According to r2SCAN+rVV10, a single W atom on unsupported pristine trigonal-prismatic (1H) monolayer WSe$_{2}$ at 4% equibiaxial tensile strain (at the transition state for passing through) (remark: the spin state depends on the k-mesh; the top is a crossing of two electronic states) has a Hirshfeld moment of W of 3.18 μB and a net spin moment of 4 μB.